Q: What does HSE06 at r2SCAN's lattice give for the (Mo_In–N_O) defect complex in c-In2O3 (defect charge +1, C1 point symmetry)?
A: The nitrogen–molybdenum bond distance in the defect center is 1.757 Å.